According to PBEsol, LiC2Se2 in #12 has a lowest zone-center optical phonon frequency (negative if imaginary) of 23.94 cm^-1.
According to HSE06, Ba2PoTe in P4/mmm has a ΔH_mix relative to BaPo (Fm-3m) and BaTe (Fm-3m) of 3.975 meV atom⁻¹.
According to PBEsol, B5N2P2As in #8 has a mean atomic volume of 9 Å^3/atom.
At the r²SCAN level, RaMgPH in P3m1 (-0.5% biaxial strain in the (0001) plane) shows a lattice parameter a of 4.445 Å, a c lattice constant of 5.325 Å, a crystallographic density Dx of 5.144 g/cm3, an average nearest-neighbor distance ⟨dNN⟩ of 2.261 Å, a shortest Mg–X distance (X in the first shell) of 1.903 Å and a longest Mg bond length in the first coordination shell of 1.903 Å.